Computed values

r²SCAN+rVV10 predicts that a (001) slab of Be2CaN2 (I4/mcm) has an ionization energy of 2.06 eV.

r2SCAN predicts that BeCd3O4 (Pmn2_1) has a net magnetic moment of 0.00 μB/atom.

r²SCAN+rVV10 gives Ho4Zr3O12 (P-1) a formation energy of -3.94 eV/atom.

r2SCAN gives a (131) slab of AlGa2Mn3 (Cmmm) a work function of 4.58 eV.

r2SCAN gives Ga3Ni2La3 (Cmcm) a calculated band gap of 0.00 eV.

r2SCAN predicts that Y2Ti2O7 (yttrium dititanate) (P2_1/c) has a shear modulus of 39 GPa and a Young's modulus of 104 GPa.

r²SCAN+U gives V2NaO4 (C2/c) (remark: the magnetic order is undecided) a largest atomic moment of 1.17 μB, a magnetisation of 0.42 T and a lead of parallel spins over the best other order of 0.0 meV per magnetic atom.

r²SCAN+U disordered spins predicts that Ti2Fe4O9 (P1) (transition: Curie) has a mean-field Curie temperature from disordered spins of 610 K.

r2SCAN gives the (0001) surface of ReRu3 (P63/mmc) a work function of 4.87 eV.

r²SCAN+rVV10 gives In2Ir2Ac (P4/nmm) a formation energy of -0.48 eV/atom.

r²SCANh gives chalcopyrite BeGeP2 a volume of 17.4 Å³/atom.

a learned potential, at 300 K with vibrations, on a structure that the potential relaxed and DFT didn't predicts that NiNa4O4 (P-1) has a volume at 300 K with vibrations by a learned potential of 13.34 Å³ per atom.